Calculated properties

crystal; method; Rh-C distance (new bond in the first product) [Å]; Rh-C Mayer bond order (new bond in the first product); Hirshfeld charge on the Rh in the first product [e]; Ga-Cl distance (new bond in the second product) [Å]; Ga-Cl Mayer bond order (new bond in the second product); Hirshfeld charge on the Ga in the second product [e]
gas-phase ligand exchange between RhCl(CO)2 and Ga(CH3)3 to form Rh(CH3)(CO)2 and Ga(CH3)2Cl; ωB97X-D3(BJ); 2.04; 0.86; 0.23; 2.17; 1.04; 0.53